Simulation summary

Formula & Space group & Theory & K_0 [GPa] \\
\hline
Cu3AlTe4 & Pmn21 & r²SCAN & 58 \\
ordered W0.5Mo0.5Te2 & Pmma & r²SCAN & 28 \\
ScZr2TaO8 & P-1 & r²SCAN & 227 \\
gallium arsenate & P21/c & r²SCAN & 222 \\
Co3NiB2 & Pma2 & r²SCAN & 268 \\
TaWGe & Ima2 & r²SCAN & 240 \\
MgCdO2 & R-3m & r²SCAN & 154 \\
TiB4 & Immm & r²SCAN & 228 \\
indium monosulfide & P63/mmc & r2SCAN+rVV10 & 30 \\
TaNb2Sn & P42/mmc & r²SCAN & 179 \\
dimanganese arsenide & P4/nmm & r²SCAN & 75 \\
Si2As & R-3m & r2SCAN+rVV10 & 43 \\
Hf4NiPt3 & Pmm2 & r²SCAN & 183 \\
TaW3 & P4/mmm & PBEsol & 295 \\
Rb2SnTe4 & P21/m & r2SCAN+rVV10 & 13 \\
Li2InGa2Ge2As & P3m1 & r2SCAN+rVV10 & 59 \\
LiRu8N & P3m1 & r²SCAN & 234 \\
AuScO2 & R-3m & r²SCAN & 150 \\
NaMgPdAgSb2 & Pmm2 & r2SCAN+rVV10 & 66 \\
CdV2O6 & Cmce & r2SCAN+D4 & 40 \\
ordered TlIn0.5Ga0.5Te2 & I-42m & r2SCAN+rVV10 & 28 \\
Na2BiSbSe4 & C2 & r²SCAN & 24 \\
LuAP (LuAP) & - & r²SCAN & 221 \\
NiAs-type PtSb & P63/mmc & r²SCAN & 137 \\